| Crystal | System | Method | Effective coordination number of neodymium | Average bond distance of Nd to its bonded neighbors [Å] | Effective coordination number of hafnium | Average bond distance of Hf to its bonded neighbors [Å] | Effective coordination number of oxygen | Average bond distance of O to its bonded neighbors [Å] |
|---|---|---|---|---|---|---|---|---|
| antipolar orthorhombic (Pbca) HfO2 with Nd on 6.25% of the cation sites and compensating vacancies on 1.56% of the O sites | clamped to the polar phase's (001) plane at 0% biaxial strain, in its own lowest orientation, one quasi-random Hf30Nd2O63 cell | r2SCAN+rVV10 | 7.0 | 2.367 | 6.6 | 2.130 | 3.4 | 2.135 |